DFT results

Calculations on a free-standing (110) film of 7 cation layers cut from monoclinic (P21/c) HfO2 (bare) with r2SCAN+rVV10 (remark: not checked against measurements) yield a d_1,2 (cation layers numbered from the higher-E_vac surface) of 1.833 angstrom, a d_2,3 (cation layers numbered from the higher-E_vac surface) of 1.643 angstrom, a d_3,4 (cation layers numbered from the higher-E_vac surface) of 2.068 angstrom, a d_4,5 (cation layers numbered from the higher-E_vac surface) of 1.476 angstrom, a d_5,6 (cation layers numbered from the higher-E_vac surface) of 2.233 angstrom and a d_6,7 (cation layers numbered from the higher-E_vac surface) of 1.269 angstrom.
Calculations on a free-standing (101) slab of polar orthorhombic (Pca21) ZrO2 with 6 cation layers (spontaneous polarization along c, positive termination takes up 1 OH⁻ and negative termination 1 H⁺, both per 37 Å²) with r2SCAN+rVV10 (remark: not checked against measurements) yield an interlayer spacing between cation layers 1 and 2 (numbered from the positively polarized surface) of 1.654 angstrom, an interlayer spacing between cation layers 2 and 3 (numbered from the positively polarized surface) of 1.860 angstrom, an interlayer spacing between cation layers 3 and 4 (numbered from the positively polarized surface) of 1.810 angstrom, an interlayer spacing between cation layers 4 and 5 (numbered from the positively polarized surface) of 1.919 angstrom and an interlayer spacing between cation layers 5 and 6 (numbered from the positively polarized surface) of 1.632 angstrom.
With r2SCAN+rVV10, we obtain for a free-standing (111) slab of polar orthorhombic (Pca21) Hf0.5Zr0.5O2 with 2 cation layers ([001] polar axis, Hf and Zr on alternating atomic planes, adsorption of 4 H2O per face plus transfer of 1 H⁺ from the positive to the negative face in each 45 Å² cell) (remark: not checked against measurements) an interlayer spacing between cation layers 1 and 2 (numbered from the positively polarized surface) of 2.944 angstrom.
With r2SCAN+rVV10, we obtain for the 6-cation-layer unsupported (112) slab of anatase TiO2 (space group I41/amd) (29 Å² surface cell, 4 H2O added to each of the top and bottom faces) (remark: not checked against measurements) a cation interlayer distance d_1,2, counted from the surface and averaged over the two sides of the slab of 2.315 angstrom, a cation interlayer distance d_2,3, counted from the surface and averaged over the two sides of the slab of 2.335 angstrom and a cation interlayer distance d_3,4, counted from the surface and averaged over the two sides of the slab of 2.325 angstrom.